First-principles data

formula; space group; case; theory; result
Hf3Zr4N7; C2/m; point defect V_Hf^{0} (site 2 of 2), 42 atoms/cell; GGA-PBEsol; electronic DOS in a window of about ±0.4 eV centered on the Fermi energy 0.288 states/eV per atom
AuCu2; P63/mmc; neutral Cu vacancy (12-fold site), 36-atom cell; BEEF-vdW; electronic DOS in a window of about ±0.4 eV centered on the Fermi energy 0.299 states/eV per atom
Au4Si; -; thin (110)-oriented layer, thickness of about 8 Å, with substitution of the outermost Au by Cd; MS-PBEl; electron work function 3.6 eV
InCuSnS3; Ama2; -; r2SCAN meta-GGA; median energy of optical transitions 3.722 eV